Within MN12-SX, K4AuBr2Cl (P2/m) is found to have a computed energy band gap of 3.55 eV. Bi1 In3 Se1(001) (P21/m, monoclinic) (9.6 Å thick film) was studied in HISS+SOC, where its computed energy band gap equals 0.00 eV. The (11-20) surface of ScVB4 (P6/mmm) (7.6 Å film) was studied in HSE12, where its computed energy band gap equals 0.00 eV. In1 La1 Po2 (Amm2, orthorhombic) was studied in HSE06, where its computed energy band gap equals 0.36 eV.